YOBr (P4/nmm): theory against experiment

Lattice constant c. Calculations give 8.383 Å with PBEsol, 8.584 Å with r2SCAN and 8.54 Å with HSE06+D3. Experiment gives 8.241 Å and 8.255 Å (tetragonal, PbFCl type, single crystal).

Lattice constant a. Calculations give 3.84 Å with r2SCAN, 3.804 Å with PBEsol and 3.818 Å with HSE06+D3. Measurements give 3.838 Å and 3.845 Å (tetragonal, PbFCl type, single crystal).